Compound  Symmetry  System  Theory  Remark  Result  experiment
trigonal CNb$_2$  P$\bar{3}$m1  uniaxially strained by -2.4% along [0001]  HSE  -  calculated band-gap energy 0.00 eV  unstrained NbC0.5 (alloy, orthorhombic): band gap 0 eV (a metal, no gap)
monoclinic PdPt$_3$Si$_2$  Cm  -  PET-OMat-S (machine-learned potential)  doubtful  lowest ω$_{opt}$(Γ) (< 0 if imaginary) 93.53 cm-1  -